Simulation summary

With DFT (r2SCAN), we obtain for neutral interstitial nitrogen (Nᵢ) in Pd₃Ni₃Ge₂Si (space group #157) (27-atom supercell, elemental reference states) an E_f of 3.4 eV. With DFT (PBEsol), we obtain for a neutral missing iron atom (v_{Fe}) (site 1 of 2) in thallium iron sulfide Tl₂Fe₃S₄ (space group #12) (36-atom supercell, elemental reference states) (remark: doubtful: the cells may be in different spin or electronic states, so their differences needn't come from the stated change) an E_f of 0.8 eV. Calculations on a neutral missing strontium atom (v_{Sr}) in ordered RbSr₀.₅Ca₀.₅As (space group #115) (24-atom supercell, elemental reference states) with hybrid DFT (HSE06) (remark: doubtful: it includes the strain energy of another functional's geometry) yield an E_f of 4.3 eV. With hybrid DFT (HSE06), we obtain for a neutral missing arsenic atom (v_{As}) in ordered Hf₀.₅Zr₀.₅Sb₀.₅As₀.₅ (space group #187) (32-atom supercell, elemental reference states) (remark: doubtful: it includes the strain energy of another functional's geometry) an E_f of 4.8 eV.